Computed values

HfZn₃AlGa₂ [C2/m, monoclinic] by OFR2 → calculated band-gap energy 0.0 eV
NpSeO₅ [P2₁/m, monoclinic], nanosheet, 2 ML by rVV10 (remark: doubtful: the run may have ended in a false, metastable or unconverged electronic or spin state) → highest spin moment of any atom 0.779 μB
strontium zirconium selenide(010) surface [Pnma, orthorhombic], slab thickness = 7.9 Å by DFT (PBEsol) → electron affinity (EA) 4.1 eV
InGa5N4As2 [Cm] by mBEEF → electronic DOS in a window of about ±0.4 eV centered on the Fermi energy 0.045 states/eV per atom
TiNbWAl₉ [Cm, monoclinic], neutral V_Al defect (next to 8 Al, 3 Ti and 1 W), 36-atom supercell by TM → electronic DOS in a window of about ±0.4 eV centered on the Fermi energy 0.320 states/eV per atom
Zn₂SiF₈ [C2/m, monoclinic] by PET-MAD-S 1.6+D3(BJ) (machine-learned potential) → GH 28.26 GPa, isotropic Young's modulus in the Voigt–Reuss–Hill (VRH) scheme 76.04 GPa, ν (Hill average) 0.345, polycrystalline P-wave velocity 5.212 km/s, transverse elastic wave velocity in the polycrystal 2.532 km/s, Debye temperature from elastic wave velocities 385.1 K
Ti₈CoNi₃ [C2/m, monoclinic] by HSE06 hybrid DFT (remark: doubtful: a missing or small moment may come from starting with too little spin, or none) → electronic DOS in a window of about ±0.4 eV centered on the Fermi energy 0.563 states/eV per atom, formation energy referenced to the I4/mmm phases of Ti₂Co and Ti₂Ni 61.25 meV/atom
Ca₂Rh₃CuSb₄ [P-4m2, tetragonal], neutral Hᵢ defect, 30-atom supercell by rev-vdW-DF2 → electronic DOS in a window of about ±0.4 eV centered on the Fermi energy 0.527 states/eV per atom
Mn2TiS4 [C2/m] by DFT (PBEsol) → heat of formation -0.9 eV atom⁻¹
Hf₃Zr₂N₅ [I4/mmm, tetragonal], C_N defect (next to 1 Hf and 5 Zr), 1/25 substitution by r2SCAN+D3(BJ) (remark: doubtful: it includes the strain energy of another functional's geometry) → substitution energy 1.5 eV
Rb2PdCl3I [Amm2], neutral Cl vacancy (site 1 of 2), 28-atom cell by r2SCAN meta-GGA → total spin moment per cell 1 μB, highest spin moment of any atom 0.581 μB
CoPt₄Ni(110) surface [P4/mmm, tetragonal], slab thickness = 5.7 Å by PBEsol+DMFT → largest lasting magnetic moment of any d shell in the paramagnetic regime 1.737 μB, highest instantaneous on-site magnetic moment of the d electrons 1.969 μB
Nb₃V₈Al [P3m1, trigonal], neutral Al_Nb defect (next to 1 Al, 3 Nb and 12 V), 36-atom supercell by BEEF-vdW → electronic DOS in a window of about ±0.4 eV centered on the Fermi energy 1.207 states/eV per atom
FeZrAs2 [P4/nmm], neutral As-on-Fe antisite, 32-atom cell, from the pure elements by PET-OMat-S (machine-learned potential) → formation enthalpy 2.5 eV
Nb₅IrRh₄(110) surface [P4/mmm, tetragonal], slab thickness = 8.0 Å by GAM → calculated band-gap energy 0.0 eV
CsBC₂F₈(010) surface [P2₁/m, monoclinic], slab thickness = 7.5 Å by HSE06 hybrid DFT → calculated lowest direct bandgap 7.748 eV
Nb₆MoSn [Pm-3, cubic], Pb_Sn defect, 1/4 substitution by HSEsol → electronic DOS in a window of about ±0.4 eV centered on the Fermi energy 0.553 states/eV per atom
CePd₂Si₂, (100)-cut slab, slab thickness of about 8 Å by DFT (PBEsol) → spin polarization near the Fermi level 52.97 %, highest spin moment of any atom 0.879 μB
Au3AgZn4 [R-3m], (11-20) surface, 4.4 Å film by WC → E_vac − EF 4.6 eV
Ca₅Ir₃O₁₂ [P-62m, hexagonal], Sr_Ca defect (6-fold site), 1/10 substitution by vdW-DF2 → electronic DOS in a window of about ±0.4 eV centered on the Fermi energy 0.554 states/eV per atom
rubidium tetracyanoborate [I4₁/a, tetragonal] by DD-r2SCANH → calculated maximum bandgap in the neighbourhood of the Fermi energy 10.72 eV, calculated highest occupied to lowest unoccupied eigenvalue gap 10.72 eV
Ga₂Al₄As₅Sb [R3, rhombohedral], B_Ga defect (next to 4 As), 1/8 substitution by HSE06 hybrid DFT → calculated maximum bandgap in the neighbourhood of the Fermi energy 1.371 eV, calculated highest occupied to lowest unoccupied eigenvalue gap 1.371 eV
Cs₃Li₂Br₅ [Imm2, orthorhombic], neutral V_Cs defect (site 2 of 2), 30-atom supercell, referenced to the pure elements by BLYP (remark: doubtful: it includes the strain energy of another functional's geometry) → formation enthalpy 4.1 eV
GaAl₂N₃(010) surface [Cc, monoclinic], slab thickness = 14.1 Å by DFT (PBEsol) → IP 5.8 eV